DFT results

Calculations on Cr2 In1 Nb3 (space group P-1) with r2SCAN yield a ρ_calc of 8.12 g/cm3, a ΔE vs. competing phases of 115 meV per atom, a crystal binding energy relative to isolated atoms of 4.72 eV/atom and a total density of states (TDOS) at E_F of 0.73 per eV per atom.

Calculations on NaCrP2S6 (space group Fdd2) with r2SCAN yield a ρ_calc of 2.32 g/cm3 and a crystal binding energy relative to isolated atoms of 3.64 eV/atom.